Within PBEsol+D3(BJ), the NaCl(001) surface (8.4 Å film) is found to have an ionization energy of 6.71 eV. When NaCl (Fm-3m) is measured, the ionisation energy is 9 eV.
the CsCaSbBr$_{6}$(11$\bar{2}$0) surface (P312, no. 149) (3.7 Å film) was studied in DFT (r2SCAN), where its ionization energy equals 6.57 eV.